amorphous InGaZnO4 of low density (4.75 g/cm³), O atom (neighbours Zn at 1.87 Å (which has 4 O), Zn at 1.99 Å (4 O), Zn at 2.06 Å (5 O), In at 2.24 Å (5 O)), defect-free, quenched sample 3, 1 eV broadening, energy scale calibrated to ZnO's measured peak
functional: LAK with a full core hole on r²SCAN geometries
remark: not checked against measurements; a learned potential made the glass
peak cross-section of the O K-edge absorption (1st of 3 peaks): 1.01 Mb
peak cross-section of the O K-edge absorption (2nd of 3 peaks): 0.58 Mb
peak cross-section of the O K-edge absorption (3rd of 3 peaks): 0.54 Mb